Simulation summary

PET-OMat-S (machine-learned potential) run on tetragonal FeSb2O6 (space group P4_2/mnm), (100) surface plane, 4.7 Å thin film finished: specific surface energy = 1.07 J/m^2
HSE06 run on RuRh2Ga3 (space group P-3m1), (10-10) surface, 7.3 Å film (remark: doubtful: it includes the strain energy of another functional's geometry) finished: specific surface energy = 2.19 J/m^2
PBEsol run on monoclinic Sr3Cr2O8 (space group C2), (100) surface plane, 4.3 Å thin film finished: specific surface energy = 0.80 J/m^2
PBEsol run on trigonal CoPtCu4 (space group P-3m1), (11-20) surface plane, 7.8 Å thin film finished: specific surface energy = 2.03 J/m^2
PBEsol run on orthorhombic MgLaNO (space group Pca2_1), (100) surface plane, 8.5 Å thin film finished: specific surface energy = 0.79 J/m^2
HSE06 run on BaLaAl2Ge2 (space group P-3m1), (11-20) surface, 8.6 Å film (remark: doubtful: it includes the strain energy of another functional's geometry) finished: specific surface energy = 0.87 J/m^2
PBEsol run on orthorhombic IrCuAl2 (space group Cmme), (110) surface plane, 6.4 Å thin film finished: specific surface energy = 1.83 J/m^2
r2SCAN run on hexagonal Y6MnAs2 (space group P-62m), (10-10) surface plane, 13.5 Å thin film finished: specific surface energy = 0.85 J/m^2
r2SCAN run on trigonal CaPdSeO6 (space group P312), (11-20) surface plane, 5.0 Å thin film finished: specific surface energy = 1.23 J/m^2
PBEsol run on monoclinic AgZnGaS3 (space group Cm), (010) surface plane, 5.7 Å thin film finished: specific surface energy = 0.46 J/m^2
PBEsol run on tetragonal Ru4Ir4Co (space group I4/mmm), (110) surface plane, 11.3 Å thin film finished: specific surface energy = 3.59 J/m^2
PBEsol run on TiPtPdAu (space group I-4m2), (100) surface, 5.9 Å film finished: specific surface energy = 2.26 J/m^2
r2SCAN+SOC run on TiRu6Si5 (space group Cmmm), (010) surface, 18.7 Å film (remark: doubtful: it includes the strain energy of another functional's geometry) finished: specific surface energy = 1.62 J/m^2
LDA run on orthorhombic ZrSnS4 (space group Imma), (110) surface plane, 10.3 Å thin film (remark: doubtful: it includes the strain energy of another functional's geometry) finished: specific surface energy = 0.46 J/m^2
HSE06 run on monoclinic Cs2SnHg2Te4 (space group C2/m), (100) surface plane, 8.1 Å thin film finished: specific surface energy = 0.15 J/m^2
PET-MAD-S 1.6 (machine-learned potential) run on trigonal Ta10Ge7 (space group P-31m), (11-20) surface plane, 7.7 Å thin film finished: specific surface energy = 2.14 J/m^2
PBEsol run on tetragonal Ti2Pd2In (space group P4/mbm), (100) surface plane, 14.7 Å thin film finished: specific surface energy = 1.97 J/m^2
r2SCAN run on tetragonal Co3Ni2Al5 (space group P4/mmm), (101) surface plane, 11.1 Å thin film (remark: doubtful: the cells may be in different spin or electronic states, so their differences needn't come from the stated change) finished: specific surface energy = 2.56 J/m^2
PBEsol run on monoclinic Ga3Al2P4Sb (space group Cm), (010) surface plane, 7.9 Å thin film (remark: doubtful: the cell isn't fully relaxed) finished: specific surface energy = 0.79 J/m^2
HSE06 run on rutile VO2 (space group P42/mnm), (101) surface, 7.2 Å film (remark: doubtful: it includes the strain energy of another functional's geometry) finished: specific surface energy = 0.89 J/m^2
r2SCAN run on D0a NbNi3, (001) surface plane, 13.5 Å thin film finished: specific surface energy = 2.62 J/m^2
r2SCAN run on rhombohedral FeIr2Pd (space group R3m), (11-20) surface plane, 8.1 Å thin film finished: specific surface energy = 2.33 J/m^2
PET-OMat-S (machine-learned potential) run on monoclinic K2HgTe2 (space group C2/m), (010) surface plane, 10.6 Å thin film finished: specific surface energy = 0.09 J/m^2
r2SCAN run on orthorhombic MoRhP (space group Pnma), (010) surface plane, 5.8 Å thin film finished: specific surface energy = 2.40 J/m^2
EAM (force field) run on orthorhombic Pd5Au (space group Cmmm), (100) surface plane, 7.8 Å thin film finished: specific surface energy = 1.52 J/m^2
EAM (force field) run on tetragonal Ti3MoCu2 (space group P4/mmm), (101) surface plane, 11.8 Å thin film finished: specific surface energy = 1.83 J/m^2
BEEF-vdW run on NbCuAl (space group I4mm), (100) surface, 7.2 Å film (remark: doubtful: it includes the strain energy of another functional's geometry) finished: specific surface energy = 2.23 J/m^2
PBEsol run on rhombohedral PtAgCu2 (space group R-3m), (11-20) surface plane, 5.4 Å thin film finished: specific surface energy = 1.77 J/m^2
HSEsol+SOC run on LaBiO2Se (space group P21/m), (010) surface, 4.1 Å film (remark: doubtful: it includes the strain energy of another functional's geometry) finished: specific surface energy = 0.51 J/m^2
r2SCAN run on triclinic Pt7Cu4 (space group P-1), (010) surface plane, 13.8 Å thin film finished: specific surface energy = 2.01 J/m^2
r2SCAN run on hexagonal La2RhPtP2 (space group P-6m2), (11-20) surface plane, 4.1 Å thin film finished: specific surface energy = 1.34 J/m^2
vdW-DF2 run on hexagonal ScZrIn (space group P6_3/mmc), (10-10) surface plane, 4.3 Å thin film (remark: doubtful: it includes the strain energy of another functional's geometry) finished: specific surface energy = 1.09 J/m^2